crystal & symmetry & system & method & result \\
\hline
Sr4AgScTe2O12 & P-1 & - & DFT-HSE06 & calculated E$_{gap}$ 3.13 eV \\
tetragonal GeS$_{2}$ (germanium disulfide) & P$\bar{4}$c2 & - & r²SCAN+D4 & interlayer sliding barrier 0.43 meV/Å^2; sliding energy barrier (higher value if there are two interlayer gaps) 0.43 meV/Å^2 \\
Hf3AgB4Bi2 & P-6m2 & - & DFT-PBEsol & calculated E$_{gap}$ 0.00 eV \\
tetragonal Mg$_{7}$Zn$_{2}$As$_{2}$Te$_{6}$ & P$\bar{4}$m2 & - & r²SCAN+rVV10 & E$_{f}$ -0.80 eV/atom \\
monoclinic HgCd$_{2}$S$_{3}$ & Cc & - & DFT-HSE06 & calculated E$_{gap}$ 1.52 eV \\
triclinic AlSi$_{2}$B$_{4}$O$_{5}$N$_{4}$(OH) & P1 & - & DFT-r2SCAN & shear modulus 51 GPa; Young's modulus 124 GPa \\
orthorhombic In$_{2}$SiO$_{4}$F$_{2}$ & Pnma & - & DFT-r2SCAN & theoretical density 5.72 g/cc; E$_{hull}$ (compound itself excluded from the hull) 7 meV/atom; cohesive energy 5.05 eV/atom \\
orthorhombic YPd & Pnma & (101)-oriented surface & DFT-r2SCAN & E$_{vac}$ − E$_{F}$ 3.09 eV \\
trigonal Zr$_{25}$Te$_{48}$ & P$\bar{3}$1m & - & DFT-r2SCAN & E$_{f}$ -1.07 eV/atom \\
hexagonal Ba$_{2}$GaTaO$_{6}$ & P6$_{3}$mc & - & DFT-r2SCAN & bulk modulus B$_{0}$ 155 GPa \\
La(O2)F & P21/m & no spin & DFT-r2SCAN & E$_{f}$ -2.99 eV/atom \\
HfZrAl2C2N2 & R-3m & (01-12) surface & DFT-r2SCAN & specific surface energy 1.53 J m⁻² \\
triclinic Zn$_{4}$In$_{3}$Ga$_{3}$As$_{6}$Te$_{4}$ & P1 & - & r²SCAN+rVV10 & theoretical density 5.61 g/cc; E$_{hull}$ (compound itself excluded from the hull) 23 meV/atom; cohesive energy 3.04 eV/atom \\
trigonal Zn$_{4}$GeTe$_{5}$ & P3m1 & - & DFT-HSE06 & calculated E$_{g}$ (direct) 1.88 eV \\
K2Fe2SnSi5O16 & P1 & - & r²SCAN+U & E$_{f}$ -2.58 eV/atom \\
triclinic PbFe$_{7}$(SO$_{4}$)$_{8}$(OH)$_{7}$·H$_{2}$O & P1 & - & r²SCAN+U+rVV10 & theoretical density 3.60 g/cc; E$_{hull}$ (compound itself excluded from the hull) 23 meV/atom \\